Calculated properties

r²SCAN+rVV10 shifted to the HSE06 gap run on LiCl₅ (Cm, No. 8) finished: refractive index for 589 nm light polarised parallel to the b-axis = 1.58, refractive index at 589 nm nearly parallel to a* = 1.75, refractive index n for 589 nm light polarised at 5° to the c axis = 2.45
r²SCAN+rVV10 shifted to the HSE06 gap run on C₄H₆N₆O₃ (C2/c, No. 15) finished: refractive index n for 589 nm light polarised almost normal to the a–b plane = 1.59, refractive index at 589 nm for light polarized at 3° to a = 1.83, refractive index for 589 nm light polarised parallel to the b-axis = 2.21
r²SCAN shifted to the HSE06 gap run on In2O(AsO4) (P-1) finished: refractive index n for 589 nm light polarised at 21° to the c axis = 2.04, refractive index at 589 nm nearly parallel to a* = 2.07, refractive index at 589 nm in a direction 8° from the b axis = 2.35
r²SCAN+rVV10 shifted to the HSE06 gap run on CsSrPuBr6 (P-31c) finished: ordinary index no at 589 nm (E ⊥ c) = 1.65, refractive index n in the crystallographic c direction at λ = 589 nm = 1.64
r²SCAN shifted to the HSE06 gap + SOC run on BaPo(BO₃)₂ (R3̄, No. 148) finished: ordinary index no at 589 nm (E ⊥ c) = 2.06, refractive index n in the crystallographic c direction at λ = 589 nm = 1.93
r²SCAN shifted to the HSE06 gap run on Ag(AsF₆)F (Imma, No. 74) finished: refractive index at 589 nm for light polarized along a = 2.15, refractive index for 589 nm light polarised parallel to the b-axis = 1.46, refractive index n in the crystallographic c direction at λ = 589 nm = 1.47
r²SCAN shifted to the HSE06 gap run on TiSn9O20 (C2/m) finished: refractive index n for 589 nm light polarised at 26° to the c axis = 1.99, refractive index for 589 nm light polarised parallel to the b-axis = 2.00, refractive index at 589 nm for light polarized at 29° to a = 2.09
r²SCAN+rVV10 shifted to the HSE06 gap run on RbCdAuSe₂ (Cmme, No. 67) finished: refractive index at 589 nm for light polarized along a = 2.51, refractive index for 589 nm light polarised parallel to the b-axis = 2.59, refractive index n in the crystallographic c direction at λ = 589 nm = 2.53
r²SCAN+rVV10 shifted to the HSE06 gap run on trigonal Bi₂Ge₂Te₅ finished: ordinary index no at 589 nm (E ⊥ c) = 6.02, refractive index n in the crystallographic c direction at λ = 589 nm = 6.30
r²SCAN shifted to the HSE06 gap run on BaMnPtO₆ (P312, No. 149) finished: ordinary index no at 589 nm (E ⊥ c) = 1.13, refractive index n in the crystallographic c direction at λ = 589 nm = 2.11
r²SCAN shifted to the HSE06 gap run on AcPdRuO₆ (P3̄1c, No. 163) finished: ordinary index no at 589 nm (E ⊥ c) = 2.76, refractive index n in the crystallographic c direction at λ = 589 nm = 2.60
r²SCAN shifted to the HSE06 gap run on Ba₂Sc₂O₅ (Pnma, No. 62) finished: refractive index at 589 nm for light polarized along a = 1.97, refractive index for 589 nm light polarised parallel to the b-axis = 2.00, refractive index n in the crystallographic c direction at λ = 589 nm = 1.97
r²SCAN shifted to the HSE06 gap run on RaBi₂O₆ (P3̄1m, No. 162) finished: ordinary index no at 589 nm (E ⊥ c) = 2.11, refractive index n in the crystallographic c direction at λ = 589 nm = 2.05
r²SCAN+rVV10 shifted to the HSE06 gap run on RbEuI₃ (Cmcm, No. 63) finished: refractive index at 589 nm for light polarized along a = 1.87, refractive index for 589 nm light polarised parallel to the b-axis = 1.83, refractive index n in the crystallographic c direction at λ = 589 nm = 1.85
r²SCAN shifted to the HSE06 gap + SOC run on Ca₃PbSe₄ (Cmmm, No. 65) finished: refractive index at 589 nm for light polarized along a = 2.84, refractive index for 589 nm light polarised parallel to the b-axis = 2.80, refractive index n in the crystallographic c direction at λ = 589 nm = 2.85
r²SCAN shifted to the HSE06 gap run on Na₂AgAlAs₂ (Ibam, No. 72) finished: refractive index at 589 nm for light polarized along a = 3.67, refractive index for 589 nm light polarised parallel to the b-axis = 3.32, refractive index n in the crystallographic c direction at λ = 589 nm = 3.91
r²SCAN+rVV10 shifted to the HSE06 gap run on Sc(NH3)Cl3 (P-1) finished: refractive index at 589 nm for light polarized at 16° to a = 1.75, refractive index at 589 nm in a direction 38° from the b axis = 1.78, refractive index at 589 nm in a direction 53° from the b axis = 1.80
r²SCAN shifted to the HSE06 gap run on GdYS₂F₂ (P4mm, No. 99) finished: ordinary index no at 589 nm (E ⊥ c) = 2.52, refractive index n in the crystallographic c direction at λ = 589 nm = 2.28
r²SCAN+U shifted to the HSE06 gap run on EuFeTeO₆ (P3̄1c, No. 163) finished: ordinary index no at 589 nm (E ⊥ c) = 2.37, refractive index n in the crystallographic c direction at λ = 589 nm = 2.34
r²SCAN+rVV10 shifted to the HSE06 gap run on YAuSnTe₃ (P2₁/m, No. 11) finished: refractive index at 589 nm for light polarized at 32° to a = 4.60, refractive index n for 589 nm light polarised at 17° to the c axis = 5.40, refractive index for 589 nm light polarised parallel to the b-axis = 5.69
r²SCAN+rVV10 shifted to the HSE06 gap run on Cs₂SnI₄Br₂ (C2/m, No. 12) finished: n(589 nm) for E ⊥ bc = 2.10, refractive index for 589 nm light polarised parallel to the b-axis = 2.24, refractive index n in the crystallographic c direction at λ = 589 nm = 2.24
r²SCAN+rVV10 shifted to the HSE06 gap run on C₄H₆Ag₂F₆O₇S₂ (P1̄, No. 2) finished: refractive index n for 589 nm light polarised almost normal to the a–b plane = 1.58, refractive index at 589 nm in a direction 42° from the b axis = 1.61, refractive index at 589 nm for light polarized at 35° to a = 1.62
r²SCAN+rVV10 shifted to the HSE06 gap run on AcSBr (P2₁/c, No. 14) finished: refractive index at 589 nm nearly parallel to a* = 2.13, refractive index n for 589 nm light polarised at 4° to the c axis = 2.19, refractive index for 589 nm light polarised parallel to the b-axis = 2.21
r²SCAN+U shifted to the HSE06 gap run on Sr₂Ti₂O₅ (Cc, No. 9) finished: refractive index at 589 nm nearly parallel to a* = 2.35, refractive index for 589 nm light polarised parallel to the b-axis = 2.46, refractive index n for 589 nm light polarised at 6° to the c axis = 2.52
r²SCAN+rVV10 shifted to the HSE06 gap run on Cs₃TaS₄ (Pnma, No. 62) finished: refractive index at 589 nm for light polarized along a = 2.07, refractive index for 589 nm light polarised parallel to the b-axis = 2.08, refractive index n in the crystallographic c direction at λ = 589 nm = 2.07
r²SCAN shifted to the HSE06 gap run on BaGeF₆ (R3̄, No. 148) finished: ordinary index no at 589 nm (E ⊥ c) = 1.49, refractive index n in the crystallographic c direction at λ = 589 nm = 1.51
r²SCAN+rVV10 shifted to the HSE06 gap run on Cs₂RbAs (P6₃/mmc, No. 194) finished: ordinary index no at 589 nm (E ⊥ c) = 2.17, refractive index n in the crystallographic c direction at λ = 589 nm = 2.70
r²SCAN+rVV10 shifted to the HSE06 gap run on CsRb₃Au₆S₅ (P31m, No. 157) finished: ordinary index no at 589 nm (E ⊥ c) = 2.41, refractive index n in the crystallographic c direction at λ = 589 nm = 2.24
r²SCAN shifted to the HSE06 gap run on Na₄CaU₃N₈ (R3̄m, No. 166) finished: ordinary index no at 589 nm (E ⊥ c) = 2.93, refractive index n in the crystallographic c direction at λ = 589 nm = 2.30
r²SCAN+rVV10 shifted to the HSE06 gap run on AgPbH₂Cl₈ (P1̄, No. 2) finished: refractive index at 589 nm in a direction 27° from the b axis = 1.94, refractive index n for 589 nm light polarised almost normal to the a–b plane = 2.08, refractive index at 589 nm for light polarized at 32° to a = 2.26
r²SCAN+U shifted to the HSE06 gap run on SrMn(PO₄)₂ (P1̄, No. 2) finished: refractive index at 589 nm for light polarized at 46° to a = 1.89, refractive index at 589 nm in a direction 41° from the b axis = 2.10, refractive index n for 589 nm light polarised at 53° to the c axis = 2.16
r²SCAN shifted to the HSE06 gap run on Na₂CaCeF₈ (I4̄m2, No. 119) finished: ordinary index no at 589 nm (E ⊥ c) = 1.55, refractive index n in the crystallographic c direction at λ = 589 nm = 1.56